OH adsorbed on hydroxylated α-Al2O3(1-102), with 4.1 terminal OH and 4.1 bridging OH per nm², non-dissociative adsorption, θ = 0.82 nm⁻² / r2SCAN+rVV10 (remark: not checked against measurements; a bond of the surface opens) / adsorption energy (negative if bound) -2.03 eV
SiMe3Cl adsorbed on GaN(10-10), with one F on each top Ga and one H on each top N, non-dissociative adsorption, θ = 1.01 nm⁻² / ωB97M-V//r2SCAN+rVV10 (remark: not checked against measurements; at best metastable, as a reacted form is lower in r2SCAN+rVV10) / adsorption energy (negative if bound) -0.73 eV
Ru(EtCp)2 adsorbed on bare monoclinic HfO2(001), non-dissociative adsorption, θ = 0.95 nm⁻² / HSE06-D3//r2SCAN+rVV10 (remark: not checked against measurements; partly dissociated, with a bond stretched by over 18%; the surface is metastable, as it has a lower form; a bond of the surface opens) / adsorption energy (negative if bound) -1.56 eV
MoO2Cl2 on Cl-terminated Ge(111), all top-layer Ge dangling bonds capped by Cl, non-dissociative adsorption, θ = 0.80 nm⁻² / ωB97M-V//r2SCAN+rVV10 (remark: not checked against measurements) / adsorption energy (negative if bound) -0.32 eV
GaEt3 adsorbed on α-cristobalite SiO2(101) with 4.9 F per nm², coverage 0.61 per nm², intact / RPBE-D3//r2SCAN+rVV10 (remark: not checked against measurements) / adsorption energy (negative if bound) -0.50 eV
HCl adsorbed on Si-terminated tetragonal WSi2(112) precovered with 8.0 Cl per nm², 1.24 nm² cell / RPBE//rev-vdW-DF2 (remark: the same calculation in rev-vdW-DF2 missed its lab check on clean surfaces; the surface itself rearranges; the layer rearranges into a lower form than its reference; the layer has a lower arrangement that the search missed; may include a further rebuilding of the surface) / adsorption energy (negative if bound) 0.10 eV / change in adsorption energy from the clean surface (positive if weaker) 0.08 eV
Al(MeCp)Cl2 adsorbed on Al-terminated D023-ZrAl3(110) / optB88-vdW//rev-vdW-DF2 (remark: the same calculation in rev-vdW-DF2 missed its lab check) / adsorption energy (negative if bound) -2.39 eV / formation energy (against Al(s), CH4(g), HCl(g) and H2(g)) 1.48 eV
Si3H8 adsorbed on Co/Si-terminated CoSi(100) precovered with 0.6 iPr-dad per nm², 1.56 nm² cell, iPr-dad: 1,4-diisopropyl-1,4-diazabutadiene / optB88-vdW//rev-vdW-DF2 (remark: the same calculation in rev-vdW-DF2 missed its lab check on clean surfaces; an adsorbate has partly split; an adsorbed state may be short-lived; it may split as it lands) / adsorption energy (negative if bound) -3.23 eV
CpH adsorbed on Ni-terminated δ-Ni2Si(100) (axes b < a < c) precovered with 15.3 Si per nm², 1.05 nm² surface supercell / optB88-vdW//rev-vdW-DF2 (remark: the same calculation in rev-vdW-DF2 missed its lab check on clean surfaces) / adsorption energy (negative if bound) -1.35 eV / change in adsorption energy from the clean surface (positive if weaker) 0.71 eV
SiH2I2 on unpassivated In0.5Ga0.5As(110), non-dissociative adsorption, θ = 0.69 nm⁻² / RPBE-D3//r2SCAN+rVV10 (remark: the same calculation in r2SCAN+rVV10 missed its lab check; the alloy is an ordered stand-in; at best metastable, as a reacted form is lower in r2SCAN+rVV10) / adsorption energy (negative if bound) -0.75 eV
RuCp2 adsorbed on bare β-Si3N4(10-10), non-dissociative adsorption, θ = 0.76 nm⁻² / r2SCAN+rVV10 (remark: not checked against measurements) / adsorption energy (negative if bound) -1.94 eV
I adatom on Si-terminated tetragonal MoSi2(112) at an initial O coverage of 14.5 nm⁻², 1.24 nm² surface supercell / optB88-vdW//rev-vdW-DF2 (remark: the same calculation in rev-vdW-DF2 missed its lab check on clean surfaces; the surface itself rearranges; the layer rearranges into a lower form than its reference; the layer has a lower arrangement that the search missed; may include a further rebuilding of the surface) / adsorption energy (negative if bound) -3.61 eV / change in adsorption energy from the clean surface (positive if weaker) -0.88 eV
EtOH adsorbed on Si(111), with one OH on each top Si atom, coverage 0.87 per nm², intact / rev-vdW-DF2//r2SCAN+rVV10 (remark: not checked against measurements; an idealized termination) / adsorption energy (negative if bound) -0.84 eV
adsorbed TiBr4 on Al-terminated Al3Ti(110) carrying 17.1 pre-adsorbed H per nm², 1.4 nm² surface supercell / r2SCAN+rVV10//rev-vdW-DF2 (remark: the same calculation in rev-vdW-DF2 missed its lab check on clean surfaces; the search may have missed a lower arrangement of the layer) / adsorption energy (negative if bound) -1.64 eV
SiH3N(CH3)2 on Si-terminated NbSi2(10-12) with 13.7 preadsorbed Si atoms per nm², 1.53 nm² surface supercell / RPBE//rev-vdW-DF2 (remark: the same calculation in rev-vdW-DF2 missed its lab check on clean surfaces; the surface itself rearranges; the layer has a lower arrangement that the search missed) / adsorption energy (negative if bound) 0.04 eV
H2 adsorbed on Al/Sc-terminated Al3Sc(111) precovered with 8.6 CH3 per nm², 1.16 nm² cell / RPBE//rev-vdW-DF2 (remark: the same calculation in rev-vdW-DF2 missed its lab check on clean surfaces) / adsorption energy (negative if bound) 0.02 eV
SiCl4* on Si-terminated CoSi2(111) precovered by CO* at 3.6 nm⁻², 1.12 nm² surface supercell / optB88-vdW//rev-vdW-DF2 (remark: the same calculation in rev-vdW-DF2 missed its lab check on clean surfaces) / adsorption energy (negative if bound) -0.62 eV / change in adsorption energy from the clean surface (positive if weaker) -0.11 eV
CH4 on the Co(0001) surface covered by one monolayer of H occupying fcc threefold hollows, non-dissociative adsorption, θ = 1.19 nm⁻² / r2SCAN+rVV10 (remark: not checked against measurements) / adsorption energy (negative if bound) -0.14 eV
NH3 adsorbed on Rh(111) precovered with 2.5 Me-amd per nm², 1.57 nm² cell, Me-amd: N,N'-dimethylacetamidinate / optB88-vdW//rev-vdW-DF2 (remark: the same calculation in rev-vdW-DF2 missed its lab check on clean surfaces) / adsorption energy (negative if bound) -0.87 eV
Ru(EtCp)(dmpd) adsorbed on Ru(10-15) precovered with 5.9 NH per nm², 1.69 nm² cell, dmpd: 2,4-dimethylpentadienyl / RPBE//rev-vdW-DF2 (remark: the same calculation in rev-vdW-DF2 missed its lab check on clean surfaces; the layer rearranges into a higher form than its reference, and a lower one may exist; the search may have missed a lower arrangement of the layer) / adsorption energy (negative if bound) 0.65 eV / change in adsorption energy from the clean surface (positive if weaker) 2.19 eV
fluorinated m-ZrO2(-111) (18.0 F/nm²) with adsorbed TaCl5, non-dissociative adsorption, θ = 0.75 nm⁻² / HSE06-D3//r2SCAN+rVV10 (remark: not checked against measurements; the surface is metastable, as it has a lower form; a bond of the surface opens) / adsorption energy (negative if bound) -1.22 eV
adsorbed H2 on rutile SnO2(110) after fluorination to 4.7 terminal plus 4.7 bridging F per nm², non-dissociative adsorption, θ = 0.78 nm⁻² / HSE06-D3//r2SCAN+rVV10 (remark: not checked against measurements; depends on the slab's thickness) / adsorption energy (negative if bound) -0.09 eV
MoCl3 on Si-terminated Mo3Si(110) with 17.7 preadsorbed Si atoms per nm², 1.35 nm² surface supercell / r2SCAN+rVV10//rev-vdW-DF2 (remark: the same calculation in rev-vdW-DF2 missed its lab check on clean surfaces; the surface itself rearranges; an adsorbed state may be short-lived; the search may have missed a lower arrangement of the layer) / adsorption energy (negative if bound) -3.64 eV / change in adsorption energy from the clean surface (positive if weaker) 0.24 eV
atomic Cl adsorbed on Ru/Si-terminated CsCl-type RuSi(110) precovered with 13.4 O per nm², 0.97 nm² cell / r2SCAN+rVV10//rev-vdW-DF2 (remark: the same calculation in rev-vdW-DF2 missed its lab check on clean surfaces; the surface itself rearranges; the layer rearranges into a higher form than its reference, and a lower one may exist; an adsorbed state may be short-lived; the layer has a lower arrangement that the search missed; may include a further rebuilding of the surface) / adsorption energy (negative if bound) -3.34 eV / change in adsorption energy from the clean surface (positive if weaker) -0.28 eV
CoCp(CO)2 adsorbed on 4H-SiC(0001), with one H on each top Si atom, non-dissociative adsorption, θ = 1.02 nm⁻² / ωB97M-V//r2SCAN+rVV10 (remark: not checked against measurements) / adsorption energy (negative if bound) -0.49 eV
Al(N(CH3)2)3 adsorbed on Al-terminated RuAl(100) precovered with 16.1 O per nm², 1.61 nm² surface supercell / r2SCAN+rVV10//rev-vdW-DF2 (remark: the same calculation in rev-vdW-DF2 missed its lab check on clean surfaces; the surface itself rearranges; the layer rearranges into a lower form than its reference; may include a further rebuilding of the surface) / adsorption energy (negative if bound) -3.87 eV / change in adsorption energy from the clean surface (positive if weaker) -0.75 eV
B2H6 adsorbed on fluorinated bixbyite Y2O3(111), with 3.1 bridging F per nm², coverage 0.52 per nm², intact / ωB97M-V//r2SCAN+rVV10 (remark: not checked against measurements; at best metastable, as a reacted form is lower in r2SCAN+rVV10) / adsorption energy (negative if bound) -0.52 eV
Cl2 adsorbed on fluorinated rutile TiO2(110), with 5.2 terminal F and 5.2 bridging F per nm², coverage 0.87 per nm², intact / ωB97M-V//r2SCAN+rVV10 (remark: not checked against measurements; depends on the slab's thickness; the surface is metastable, as it has a lower form) / adsorption energy (negative if bound) -0.27 eV
MoCl5 adsorbed on Mo(321) precovered with 7.2 CO per nm², 1.11 nm² cell / RPBE//rev-vdW-DF2 (remark: the same calculation in rev-vdW-DF2 missed its lab check on clean surfaces; the layer rearranges into a higher form than its reference, and a lower one may exist; it may split as it lands) / adsorption energy (negative if bound) -2.04 eV
surface-bound Al(CH2CHCH2)Cl2 on aluminum-terminated Ni2Al3(10-11) / r2SCAN+rVV10//rev-vdW-DF2 (remark: the same calculation in rev-vdW-DF2 missed its lab check) / adsorption energy (negative if bound) -2.90 eV / formation energy (against Al(s), CH4(g), HCl(g) and H2(g)) -1.35 eV
cyclo[CH2CH2CH2CH2CH2] adsorbed on Pt(111) / optB88-vdW//rev-vdW-DF2 (remark: the same calculation in rev-vdW-DF2 missed its lab check) / adsorption energy (negative if bound) -0.73 eV / formation energy (against CH4(g) and H2(g)) 2.75 eV
TaCl5 on pristine TiN(111) with an outermost Ti layer, non-dissociative adsorption, θ = 1.08 nm⁻² / r2SCAN+rVV10 (remark: this method missed its lab check; the program warned about an electronic state; may include a change of the slab's magnetic state; the slab's magnetism is unchecked; the slab's magnetism is probably much exaggerated; at best metastable, as a reacted form is lower in r2SCAN+rVV10) / adsorption energy (negative if bound) -6.03 eV